DFT results

A Sn-on-C substitution in 4H-silicon carbide (lattice site of multiplicity 2 and Wyckoff letter b, bonded to 4 Si, bond lengths averaging 1.88 Å) was studied in DFT-HSE06, where its distance from the Sn atom to its nearest neighbour, Si (charge +3) equals 2.31 Å, its displacement of the Sn atom from the lattice site (charge +3) equals 0.08 Å, its distance from the Sn atom to its nearest neighbour, Si (charge +2) equals 2.31 Å, its displacement of the Sn atom from the lattice site (charge +2) equals 0.07 Å, its distance from the Sn atom to its nearest neighbour, Si (charge +1) equals 2.30 Å and its displacement of the Sn atom from the lattice site (charge +1) equals 0.04 Å.